Computed values

PBEsol gives polar orthorhombic Hf0.25Zr0.75O2 (space group 29) with a cation-site Ce fraction of 3.12% (zero stress, single Zr24Hf7CeO64 SQS, single domain, axis 1 ∥ long axis, axis 3 ∥ P (fluorite reference)) (remark: not checked against measurements) a piezoelectric charge coefficient (d33) of -2.7 pm/V, a piezoelectric charge coefficient (d31) of -2.2 pm/V, a piezoelectric charge coefficient (d32) of -2.8 pm/V, a piezoelectric charge coefficient (d15) of -2.7 pm/V, a piezoelectric charge coefficient (d24) of 9.1 pm/V and a substrate-clamped piezoelectric response d33,f along c of -4.33 pm/V.
LDA gives wurtzite Al0.67Sc0.33N with As on 4.17% of the anion sites (stress-free, one quasi-random Al32Sc16N46As2 cell, single domain) (remark: the same calculation in r2SCAN+rVV10 missed its lab check) a piezoelectric charge coefficient (d33) of 16.5 pm/V, a piezoelectric charge coefficient (d31) of -6.0 pm/V, a piezoelectric charge coefficient (d15) of -3.2 pm/V and a substrate-clamped piezoelectric response d33,f along c of 9.85 pm/V.
r2SCAN predicts that Sb-doped polar orthorhombic Hf0.5Zr0.5O2 (Pca2₁) with Sb on 12.5% of cation sites and charge-compensating vacancies on 3.12% of O sites (zero stress, single Hf14Zr14Sb4O62 SQS, single domain, axis 1 ∥ long axis, axis 3 ∥ P (fluorite reference)) (remark: not checked against measurements; uncertain, as one strain is very soft; functionals disagree widely) has a piezoelectric charge coefficient (d33) of -16.0 pm/V.
PBEsol predicts that Cr-doped polar orthorhombic ZrO2 (Pca2₁) with Cr on 12.5% of cation sites and charge-compensating vacancies on 3.12% of O sites (zero stress, single Zr28Cr4O62 SQS, single domain, axis 1 ∥ long axis, axis 3 ∥ P (fluorite reference)) (remark: not checked against measurements) has a piezoelectric charge coefficient (d33) of -1.7 pm/V, a piezoelectric charge coefficient (d31) of -0.2 pm/V, a piezoelectric charge coefficient (d32) of -3.0 pm/V, a piezoelectric charge coefficient (d15) of -0.8 pm/V, a piezoelectric charge coefficient (d24) of 10.6 pm/V and a substrate-clamped piezoelectric response d33,f along c of -2.93 pm/V.
PBEsol predicts that polar orthorhombic (Pca21) ZrO2 with Al on 6.25% of the cation sites, Ga on 6.25% of the cation sites and compensating vacancies on 3.12% of the O sites (stress-free, one quasi-random Zr28Al2Ga2O62 cell, single domain, axis 1 the long one and 3 along the polarization as counted from fluorite) (remark: not checked against measurements; the polar phase is strongly distorted) has a piezoelectric charge coefficient (d33) of -2.4 pm/V, a piezoelectric charge coefficient (d31) of 2.3 pm/V, a piezoelectric charge coefficient (d32) of -4.0 pm/V, a piezoelectric charge coefficient (d15) of -1.7 pm/V, a piezoelectric charge coefficient (d24) of 17.8 pm/V and a substrate-clamped piezoelectric response d33,f along c of -3.49 pm/V.
r2SCAN gives wurtzite Ga0.75Sc0.25N with La on 12.5% of the cation sites (stress-free, one quasi-random Ga30Sc12La6N48 cell, single domain) (remark: the same calculation in r2SCAN+rVV10 missed its lab check) a piezoelectric charge coefficient (d33) of 15.1 pm/V, a piezoelectric charge coefficient (d31) of -6.3 pm/V, a piezoelectric charge coefficient (d15) of -5.4 pm/V and a substrate-clamped piezoelectric response d33,f along c of 8.55 pm/V.
LDA predicts that wurtzite AlN alloyed with Mg and Ti at 25% and 25% of the cation sites, respectively (σ = 0, monodomain, single SQS configuration, Al24Mg12Ti12N48) (remark: the same calculation in r2SCAN+rVV10 missed its lab check) has a piezoelectric charge coefficient (d33) of 25.4 pm/V, a piezoelectric charge coefficient (d31) of -9.1 pm/V, a piezoelectric charge coefficient (d15) of -2.5 pm/V and a substrate-clamped piezoelectric response d33,f along c of 12.67 pm/V.
LDA gives the polar Pca2₁ phase of HfO2 doped with N on 3.12% of anion sites and compensated by vacancies on 1.56% of O sites (mechanically free, Hf32O61N2 cell, monodomain, long axis as 1, polarization as 3, sign of P taken from the fluorite reference) (remark: not checked against measurements) a piezoelectric charge coefficient (d33) of -1.8 pm/V, a piezoelectric charge coefficient (d31) of -1.2 pm/V, a piezoelectric charge coefficient (d32) of -1.8 pm/V, a piezoelectric charge coefficient (d15) of -1.1 pm/V, a piezoelectric charge coefficient (d24) of 7.6 pm/V and a substrate-clamped piezoelectric response d33,f along c of -2.82 pm/V.
PBEsol gives polar orthorhombic (Pca21) Hf0.5Zr0.5O2 with In on 12.5% of the cation sites and Nb on 12.5% of the cation sites (stress-free, one quasi-random Hf12Zr12In4Nb4O64 cell, single domain, axis 1 the long one and 3 along the polarization as counted from fluorite) (remark: not checked against measurements) a piezoelectric charge coefficient (d33) of -2.5 pm/V, a piezoelectric charge coefficient (d31) of -6.6 pm/V, a piezoelectric charge coefficient (d32) of -1.9 pm/V, a piezoelectric charge coefficient (d15) of -5.0 pm/V, a piezoelectric charge coefficient (d24) of 9.1 pm/V and a substrate-clamped piezoelectric response d33,f along c of -4.80 pm/V.
HSE06 gives wurtzite AlN alloyed with In and Y at 12.5% and 12.5% of the cation sites, respectively (σ = 0, monodomain, single SQS configuration, Al36In6Y6N48) (remark: the same calculation in r2SCAN+rVV10 missed its lab check) a piezoelectric charge coefficient (d33) of 8.9 pm/V, a piezoelectric charge coefficient (d31) of -3.8 pm/V, a piezoelectric charge coefficient (d15) of -4.2 pm/V and a substrate-clamped piezoelectric response d33,f along c of 5.85 pm/V.
LDA gives wz-GaN with a cation-site Gd concentration of 50% (σ = 0, monodomain, single SQS configuration, Ga24Gd24N48) (remark: the same calculation in r2SCAN+rVV10 missed its lab check; uncertain, as one strain is very soft) a piezoelectric charge coefficient (d33) of 33.9 pm/V, a piezoelectric charge coefficient (d31) of -15.1 pm/V and a piezoelectric charge coefficient (d15) of -4.0 pm/V.
PBEsol gives Mg-doped polar orthorhombic HfO2 (Pca2₁) with Mg on 3.12% of cation sites and charge-compensating vacancies on 1.56% of O sites (zero stress, single Hf31MgO63 SQS, single domain, axis 1 ∥ long axis, axis 3 ∥ P (fluorite reference)) (remark: not checked against measurements) a piezoelectric charge coefficient (d33) of -1.7 pm/V, a piezoelectric charge coefficient (d31) of -2.5 pm/V, a piezoelectric charge coefficient (d32) of -2.1 pm/V, a piezoelectric charge coefficient (d15) of -2.7 pm/V, a piezoelectric charge coefficient (d24) of 7.6 pm/V and a substrate-clamped piezoelectric response d33,f along c of -3.13 pm/V.
LDA gives polar orthorhombic (Pca21) ZrO2 with La on 3.12% of the cation sites, Gd on 3.12% of the cation sites and compensating vacancies on 1.56% of the O sites (stress-free, one quasi-random Zr30LaGdO63 cell, single domain, axis 1 the long one and 3 along the polarization as counted from fluorite) (remark: not checked against measurements) a piezoelectric charge coefficient (d33) of -4.2 pm/V, a piezoelectric charge coefficient (d31) of 0.2 pm/V, a piezoelectric charge coefficient (d32) of -3.8 pm/V, a piezoelectric charge coefficient (d15) of -1.6 pm/V, a piezoelectric charge coefficient (d24) of 9.1 pm/V and a substrate-clamped piezoelectric response d33,f along c of -5.42 pm/V.
LDA predicts that wurtzite AlN alloyed with Ga and Gd at 8.33% and 8.33% of the cation sites, respectively (σ = 0, monodomain, single SQS configuration, Al40Ga4Gd4N48) (remark: the same calculation in r2SCAN+rVV10 missed its lab check) has a piezoelectric charge coefficient (d33) of 7.1 pm/V, a piezoelectric charge coefficient (d31) of -3.0 pm/V, a piezoelectric charge coefficient (d15) of -4.4 pm/V and a substrate-clamped piezoelectric response d33,f along c of 4.94 pm/V.
HSE06 predicts that hafnium-doped wurtzite GaN (18.8% of the cation sites) with 6.25% compensating cation vacancies (σ = 0, monodomain, single SQS configuration, Ga36Hf9N48) (remark: the same calculation in r2SCAN+rVV10 missed its lab check; functionals disagree widely) has a piezoelectric charge coefficient (d33) of 7.2 pm/V and a substrate-clamped piezoelectric response d33,f along c of 4.58 pm/V.
PBEsol predicts that wurtzite Al0.75Sc0.25N alloyed with Ca and Zr at 4.17% and 4.17% of the cation sites, respectively (σ = 0, monodomain, single SQS configuration, Al32Sc12Zr2Ca2N48) (remark: the same calculation in r2SCAN+rVV10 missed its lab check) has a piezoelectric charge coefficient (d33) of 23.2 pm/V, a piezoelectric charge coefficient (d31) of -8.7 pm/V, a piezoelectric charge coefficient (d15) of -3.4 pm/V and a substrate-clamped piezoelectric response d33,f along c of 12.22 pm/V.
HSE06 gives polar orthorhombic (Pca21) ZrO2 with Sc on 6.25% of the cation sites and Nb on 6.25% of the cation sites (stress-free, one quasi-random Zr28Sc2Nb2O64 cell, single domain, axis 1 the long one and 3 along the polarization as counted from fluorite) (remark: not checked against measurements) a piezoelectric charge coefficient (d33) of -1.6 pm/V, a piezoelectric charge coefficient (d31) of -5.9 pm/V, a piezoelectric charge coefficient (d32) of -2.5 pm/V, a piezoelectric charge coefficient (d15) of -5.0 pm/V, a piezoelectric charge coefficient (d24) of 7.6 pm/V and a substrate-clamped piezoelectric response d33,f along c of -3.76 pm/V.
HSE06 predicts that wz-Ga0.75Sc0.25N with a cation-site Lu concentration of 8.33% (σ = 0, monodomain, single SQS configuration, Ga32Sc12Lu4N48) (remark: the same calculation in r2SCAN+rVV10 missed its lab check) has a piezoelectric charge coefficient (d33) of 13.2 pm/V, a piezoelectric charge coefficient (d31) of -5.0 pm/V, a piezoelectric charge coefficient (d15) of -3.1 pm/V and a substrate-clamped piezoelectric response d33,f along c of 7.94 pm/V.
r2SCAN+rVV10 gives wurtzite GaN alloyed with Mg and Mo at 12.5% and 4.17% of the cation sites, respectively (σ = 0, monodomain, single SQS configuration, Ga40Mg6Mo2N48) (remark: this method missed its lab check) a piezoelectric charge coefficient (d33) of 4.1 pm/V, a piezoelectric charge coefficient (d31) of -1.8 pm/V, a piezoelectric charge coefficient (d15) of -3.1 pm/V and a substrate-clamped piezoelectric response d33,f along c of 3.03 pm/V.
HSE06 gives Mn-doped polar orthorhombic ZrO2 (Pca2₁) with Mn on 9.38% of cation sites and charge-compensating vacancies on 4.69% of O sites (zero stress, single Zr29Mn3O61 SQS, single domain, axis 1 ∥ long axis, axis 3 ∥ P (fluorite reference)) (remark: not checked against measurements; a more distorted form of the stress-free polar phase is lower) a piezoelectric charge coefficient (d33) of -0.4 pm/V, a piezoelectric charge coefficient (d31) of -0.7 pm/V, a piezoelectric charge coefficient (d32) of -2.2 pm/V, a piezoelectric charge coefficient (d15) of 2.0 pm/V, a piezoelectric charge coefficient (d24) of 11.8 pm/V and a substrate-clamped piezoelectric response d33,f along c of -1.28 pm/V.
PBEsol predicts that Pca2₁ Hf0.25Zr0.75O2 with an uncompensated oxygen-vacancy concentration of 4.69% of the O sublattice (zero stress, single Zr24Hf8O61 SQS, single domain, axis 1 ∥ long axis, axis 3 ∥ P (fluorite reference)) (remark: not checked against measurements) has a piezoelectric charge coefficient (d33) of -5.3 pm/V, a piezoelectric charge coefficient (d31) of -1.0 pm/V, a piezoelectric charge coefficient (d32) of -2.4 pm/V, a piezoelectric charge coefficient (d15) of -2.5 pm/V, a piezoelectric charge coefficient (d24) of 8.8 pm/V and a substrate-clamped piezoelectric response d33,f along c of -6.55 pm/V.
HSE06 gives Hf0.25Zr0.75O2, polar orthorhombic phase (Pca21) (zero stress, single Zr24Hf8O64 SQS, single domain, axis 1 ∥ long axis, axis 3 ∥ P (fluorite reference)) (remark: not checked against measurements) a piezoelectric charge coefficient (d33) of -1.7 pm/V, a piezoelectric charge coefficient (d31) of -4.1 pm/V, a piezoelectric charge coefficient (d32) of -2.2 pm/V, a piezoelectric charge coefficient (d15) of -3.7 pm/V, a piezoelectric charge coefficient (d24) of 6.7 pm/V and a substrate-clamped piezoelectric response d33,f along c of -3.43 pm/V.
r2SCAN+rVV10 predicts that wurtzite AlN alloyed with Mg and Si at 8.33% and 8.33% of the cation sites, respectively (σ = 0, monodomain, single SQS configuration, Al40Mg4Si4N48) (remark: this method missed its lab check) has a piezoelectric charge coefficient (d33) of 5.4 pm/V, a piezoelectric charge coefficient (d31) of -2.2 pm/V, a piezoelectric charge coefficient (d15) of -2.7 pm/V and a substrate-clamped piezoelectric response d33,f along c of 4.10 pm/V.
HSE06 predicts that wurtzite AlN with Ca on 16.7% of the cation sites and Ge on 16.7% of the cation sites (stress-free, one quasi-random Al32Ca8Ge8N48 cell, single domain) (remark: the same calculation in r2SCAN+rVV10 missed its lab check) has a piezoelectric charge coefficient (d33) of 5.6 pm/V, a piezoelectric charge coefficient (d31) of -2.6 pm/V, a piezoelectric charge coefficient (d15) of -3.9 pm/V and a substrate-clamped piezoelectric response d33,f along c of 3.81 pm/V.
PBEsol predicts that wurtzite GaN with Zn on 4.17% of the cation sites and Si on 4.17% of the cation sites (stress-free, one quasi-random Ga44Zn2Si2N48 cell, single domain) (remark: the same calculation in r2SCAN+rVV10 missed its lab check) has a piezoelectric charge coefficient (d33) of 2.7 pm/V, a piezoelectric charge coefficient (d31) of -1.4 pm/V, a piezoelectric charge coefficient (d15) of -3.2 pm/V and a substrate-clamped piezoelectric response d33,f along c of 1.96 pm/V.
HSE06 gives wurtzite Al0.67Sc0.33N with Gd on 8.33% of the cation sites (stress-free, one quasi-random Al28Sc16Gd4N48 cell, single domain) (remark: the same calculation in r2SCAN+rVV10 missed its lab check) a piezoelectric charge coefficient (d33) of 24.4 pm/V, a piezoelectric charge coefficient (d31) of -9.2 pm/V, a piezoelectric charge coefficient (d15) of -3.0 pm/V and a substrate-clamped piezoelectric response d33,f along c of 12.51 pm/V.
PBEsol predicts that polar orthorhombic (Pca21) Hf0.5Zr0.5O2 with Y on 6.25% of the cation sites, Ti on 3.12% of the cation sites and compensating vacancies on 1.56% of the O sites (stress-free, one quasi-random Zr15Hf14Y2TiO63 cell, single domain, axis 1 the long one and 3 along the polarization as counted from fluorite) (remark: not checked against measurements) has a piezoelectric charge coefficient (d33) of -1.7 pm/V, a piezoelectric charge coefficient (d31) of -2.4 pm/V, a piezoelectric charge coefficient (d32) of -2.3 pm/V, a piezoelectric charge coefficient (d15) of -2.1 pm/V, a piezoelectric charge coefficient (d24) of 9.9 pm/V and a substrate-clamped piezoelectric response d33,f along c of -3.22 pm/V.
PBEsol predicts that wurtzite GaN alloyed with Mg and Zr at 8.33% and 8.33% of the cation sites, respectively (σ = 0, monodomain, single SQS configuration, Ga40Mg4Zr4N48) (remark: the same calculation in r2SCAN+rVV10 missed its lab check) has a piezoelectric charge coefficient (d33) of 5.8 pm/V, a piezoelectric charge coefficient (d31) of -2.5 pm/V, a piezoelectric charge coefficient (d15) of -3.8 pm/V and a substrate-clamped piezoelectric response d33,f along c of 4.09 pm/V.
LDA gives wurtzite AlN alloyed with Be and Sn at 12.5% and 12.5% of the cation sites, respectively (σ = 0, monodomain, single SQS configuration, Al36Be6Sn6N48) (remark: the same calculation in r2SCAN+rVV10 missed its lab check) a piezoelectric charge coefficient (d33) of 6.9 pm/V, a piezoelectric charge coefficient (d31) of -2.9 pm/V, a piezoelectric charge coefficient (d15) of -3.6 pm/V and a substrate-clamped piezoelectric response d33,f along c of 5.00 pm/V.
HSE06 gives La-doped polar orthorhombic (Pca2_1) Hf0.5Zr0.5O2 with La on 6.25% of cation sites, compensating vacancies on 1.56% and uncompensated vacancies on 1.56% of the O sites (zero stress, single Hf15Zr15La2O62 SQS, single domain, axis 1 ∥ long axis, axis 3 ∥ P (fluorite reference)) (remark: not checked against measurements) a piezoelectric charge coefficient (d33) of -2.1 pm/V, a piezoelectric charge coefficient (d31) of -4.2 pm/V, a piezoelectric charge coefficient (d32) of -2.5 pm/V, a piezoelectric charge coefficient (d15) of -5.1 pm/V, a piezoelectric charge coefficient (d24) of 5.6 pm/V and a substrate-clamped piezoelectric response d33,f along c of -4.01 pm/V.
LDA gives polar orthorhombic (Pca21) Hf0.5Zr0.5O2 with Al on 12.5% of the cation sites, Ti on 6.25% of the cation sites and compensating vacancies on 3.12% of the O sites (stress-free, one quasi-random Hf13Zr13Al4Ti2O62 cell, single domain, axis 1 the long one and 3 along the polarization as counted from fluorite) (remark: not checked against measurements; a more distorted form of the stress-free polar phase is lower; uncertain, as one strain is very soft) a piezoelectric charge coefficient (d33) of -5.3 pm/V, a piezoelectric charge coefficient (d31) of -3.4 pm/V, a piezoelectric charge coefficient (d32) of -0.2 pm/V, a piezoelectric charge coefficient (d15) of -6.0 pm/V and a piezoelectric charge coefficient (d24) of 8.2 pm/V.
r2SCAN predicts that wz-Al0.75Sc0.25N with a cation-site Gd concentration of 4.17% (σ = 0, monodomain, single SQS configuration, Al34Sc12Gd2N48) (remark: the same calculation in r2SCAN+rVV10 missed its lab check) has a piezoelectric charge coefficient (d33) of 14.1 pm/V, a piezoelectric charge coefficient (d31) of -5.4 pm/V, a piezoelectric charge coefficient (d15) of -2.9 pm/V and a substrate-clamped piezoelectric response d33,f along c of 8.61 pm/V.